tetragonal Ru2FeSi (P4/mmm) / r2SCAN meta-GGA (remark: metallic, and in good metals electrons carry most of the heat) / Pugh ratio (K/G): 1.86 / vl: 6.96 km/s / S-wave velocity VS: 3.89 km/s / mean sound speed: 4.33 km/s / θ_Debye: 554 K / κL,min: 1.5 W/m-K
VRh4Zn2Ge (P4/mmm) / r2SCAN meta-GGA (remark: metallic, and in good metals electrons carry most of the heat) / Pugh ratio (K/G): 2.79 / vl: 5.52 km/s / S-wave velocity VS: 2.72 km/s / mean sound speed: 3.05 km/s / θ_Debye: 382 K / κL,min: 1.1 W/m-K
trigonal Y2Pd3PtAl2 (P3m1) / r2SCAN meta-GGA (remark: metallic, and in good metals electrons carry most of the heat) / Pugh ratio (K/G): 2.85 / vl: 4.56 km/s / S-wave velocity VS: 2.23 km/s / mean sound speed: 2.50 km/s / θ_Debye: 281 K / κL,min: 0.71 W/m-K
Ta2Ru3Rh3 (Pmmm) / r2SCAN meta-GGA (remark: metallic, and in good metals electrons carry most of the heat) / Pugh ratio (K/G): 1.96 / vl: 5.92 km/s / S-wave velocity VS: 3.27 km/s / mean sound speed: 3.64 km/s / θ_Debye: 445 K / κL,min: 1.2 W/m-K
MgNi6Al8 (R-3) / r2SCAN meta-GGA (remark: metallic, and in good metals electrons carry most of the heat) / Pugh ratio (K/G): 1.53 / vl: 7.27 km/s / S-wave velocity VS: 4.30 km/s / mean sound speed: 4.76 km/s / θ_Debye: 591 K / κL,min: 1.5 W/m-K
monoclinic WTe3O12 (P2) / r2SCAN meta-GGA / Pugh ratio (K/G): 2.16 / vl: 4.76 km/s / S-wave velocity VS: 2.55 km/s / mean sound speed: 2.84 km/s / θ_Debye: 358 K / κL,min: 0.98 W/m-K
tetragonal Hf2Pt2GaBi (I-42d) / r2SCAN meta-GGA / Pugh ratio (K/G): 2.35 / vl: 4.06 km/s / S-wave velocity VS: 2.12 km/s / mean sound speed: 2.37 km/s / θ_Debye: 255 K / κL,min: 0.61 W/m-K
orthorhombic BaCrS3 (Pnma) / r2SCAN meta-GGA (remark: metallic, and in good metals electrons carry most of the heat) / Pugh ratio (K/G): 4.77 / vl: 3.82 km/s / S-wave velocity VS: 1.55 km/s / mean sound speed: 1.75 km/s / θ_Debye: 186 K / κL,min: 0.49 W/m-K
V6PtGa5 (Immm) / r2SCAN meta-GGA (remark: metallic, and in good metals electrons carry most of the heat) / Pugh ratio (K/G): 2.35 / vl: 5.08 km/s / S-wave velocity VS: 2.65 km/s / mean sound speed: 2.96 km/s / θ_Debye: 364 K / κL,min: 0.98 W/m-K
LaScZn2 (P4/mmm) / r2SCAN meta-GGA (remark: metallic, and in good metals electrons carry most of the heat) / Pugh ratio (K/G): 2.23 / vl: 4.11 km/s / S-wave velocity VS: 2.18 km/s / mean sound speed: 2.43 km/s / θ_Debye: 258 K / κL,min: 0.60 W/m-K
tetragonal tin(IV) fluoride (I4/mmm) / r²SCAN+rVV10 / Pugh ratio (K/G): 1.41 / vl: 4.90 km/s / S-wave velocity VS: 2.96 km/s / mean sound speed: 3.27 km/s / θ_Debye: 418 K / κL,min: 1.1 W/m-K
ZnNi4O5 (C2/m) / r²SCAN+U / Pugh ratio (K/G): 2.09 / vl: 7.08 km/s / S-wave velocity VS: 3.82 km/s / mean sound speed: 4.27 km/s / θ_Debye: 605 K / κL,min: 1.9 W/m-K
cubic Ba2InZrO6 (Fm-3m) / r2SCAN meta-GGA (remark: metallic, and in good metals electrons carry most of the heat) / Pugh ratio (K/G): 1.92 / vl: 5.90 km/s / S-wave velocity VS: 3.27 km/s / mean sound speed: 3.65 km/s / θ_Debye: 439 K / κL,min: 1.1 W/m-K
monoclinic SrCrN2 (P21/c) / r2SCAN meta-GGA / Pugh ratio (K/G): 3.30 / vl: 5.25 km/s / S-wave velocity VS: 2.44 km/s / mean sound speed: 2.75 km/s / θ_Debye: 333 K / κL,min: 0.93 W/m-K
tetragonal Ca2Ni3GaSi4 (P-4m2) / r2SCAN meta-GGA (remark: metallic, and in good metals electrons carry most of the heat) / Pugh ratio (K/G): 1.98 / vl: 6.35 km/s / S-wave velocity VS: 3.49 km/s / mean sound speed: 3.89 km/s / θ_Debye: 464 K / κL,min: 1.2 W/m-K
InAsO4 (Pnma) / r2SCAN meta-GGA / Pugh ratio (K/G): 1.92 / vl: 5.25 km/s / S-wave velocity VS: 2.91 km/s / mean sound speed: 3.24 km/s / θ_Debye: 407 K / κL,min: 1.1 W/m-K
monoclinic NiSb2F8 (C2/c) / r²SCAN+U / Pugh ratio (K/G): 1.84 / vl: 2.63 km/s / S-wave velocity VS: 1.47 km/s / mean sound speed: 1.64 km/s / θ_Debye: 189 K / κL,min: 0.47 W/m-K
monoclinic ordered W0.5Mo0.5O3 (P21/c) / r2SCAN meta-GGA / Pugh ratio (K/G): 0.62 / vl: 4.94 km/s / S-wave velocity VS: 3.53 km/s / mean sound speed: 3.83 km/s / θ_Debye: 486 K / κL,min: 1.2 W/m-K
Cu5GaAl2 (I4/mmm) / r2SCAN meta-GGA (remark: metallic, and in good metals electrons carry most of the heat) / Pugh ratio (K/G): 3.14 / vl: 5.26 km/s / S-wave velocity VS: 2.49 km/s / mean sound speed: 2.80 km/s / θ_Debye: 359 K / κL,min: 1.1 W/m-K
Zr6CoPd2 (P-62m) / r2SCAN meta-GGA (remark: metallic, and in good metals electrons carry most of the heat) / Pugh ratio (K/G): 4.05 / vl: 4.57 km/s / S-wave velocity VS: 1.97 km/s / mean sound speed: 2.22 km/s / θ_Debye: 245 K / κL,min: 0.65 W/m-K
Mo2Ni3Si Laves phase / r2SCAN meta-GGA (remark: metallic, and in good metals electrons carry most of the heat) / Pugh ratio (K/G): 1.85 / vl: 7.02 km/s / S-wave velocity VS: 3.94 km/s / mean sound speed: 4.38 km/s / θ_Debye: 569 K / κL,min: 1.6 W/m-K
tetragonal Pd6AgZn (P4/mmm) / r2SCAN meta-GGA (remark: metallic, and in good metals electrons carry most of the heat) / Pugh ratio (K/G): 4.22 / vl: 4.40 km/s / S-wave velocity VS: 1.87 km/s / mean sound speed: 2.11 km/s / θ_Debye: 255 K / κL,min: 0.74 W/m-K
double perovskite Sr2NiTeO6 (C2/m) / r²SCAN+U / Pugh ratio (K/G): 3.00 / vl: 5.81 km/s / S-wave velocity VS: 2.79 km/s / mean sound speed: 3.14 km/s / θ_Debye: 404 K / κL,min: 1.2 W/m-K
monoclinic Y8CuAl2 (C2/m) / r2SCAN meta-GGA (remark: metallic, and in good metals electrons carry most of the heat) / Pugh ratio (K/G): 2.10 / vl: 4.15 km/s / S-wave velocity VS: 2.24 km/s / mean sound speed: 2.50 km/s / θ_Debye: 246 K / κL,min: 0.53 W/m-K
orthorhombic TiTa4W3 (Pmmm) / r2SCAN meta-GGA (remark: metallic, and in good metals electrons carry most of the heat) / Pugh ratio (K/G): 2.80 / vl: 4.56 km/s / S-wave velocity VS: 2.24 km/s / mean sound speed: 2.52 km/s / θ_Debye: 292 K / κL,min: 0.76 W/m-K
cubic Ca6HfO8 (Fm-3m) / r2SCAN meta-GGA / Pugh ratio (K/G): 1.47 / vl: 7.04 km/s / S-wave velocity VS: 4.20 km/s / mean sound speed: 4.65 km/s / θ_Debye: 569 K / κL,min: 1.5 W/m-K
Ca4SbPO (I4mm) / r2SCAN meta-GGA / Pugh ratio (K/G): 1.39 / vl: 5.77 km/s / S-wave velocity VS: 3.50 km/s / mean sound speed: 3.86 km/s / θ_Debye: 400 K / κL,min: 0.86 W/m-K
cubic ordered Ba0.5Sr0.5Pd2 (F-43m) / r2SCAN meta-GGA (remark: metallic, and in good metals electrons carry most of the heat) / Pugh ratio (K/G): 2.84 / vl: 3.81 km/s / S-wave velocity VS: 1.86 km/s / mean sound speed: 2.09 km/s / θ_Debye: 226 K / κL,min: 0.55 W/m-K
tetragonal Ag2MnSiS4 (I-42m) / r2SCAN meta-GGA / Pugh ratio (K/G): 3.75 / vl: 4.60 km/s / S-wave velocity VS: 2.04 km/s / mean sound speed: 2.30 km/s / θ_Debye: 247 K / κL,min: 0.63 W/m-K
Sc5Ir6Ga (Immm) / r2SCAN meta-GGA (remark: metallic, and in good metals electrons carry most of the heat) / Pugh ratio (K/G): 2.13 / vl: 4.96 km/s / S-wave velocity VS: 2.67 km/s / mean sound speed: 2.98 km/s / θ_Debye: 351 K / κL,min: 0.90 W/m-K
orthorhombic ScHfSi2 (Amm2) / r2SCAN meta-GGA (remark: metallic, and in good metals electrons carry most of the heat) / Pugh ratio (K/G): 1.53 / vl: 6.09 km/s / S-wave velocity VS: 3.60 km/s / mean sound speed: 3.99 km/s / θ_Debye: 459 K / κL,min: 1.1 W/m-K
tetragonal La5Ag4In (P4/mmm) / r2SCAN meta-GGA (remark: metallic, and in good metals electrons carry most of the heat) / Pugh ratio (K/G): 2.86 / vl: 3.30 km/s / S-wave velocity VS: 1.61 km/s / mean sound speed: 1.81 km/s / θ_Debye: 177 K / κL,min: 0.39 W/m-K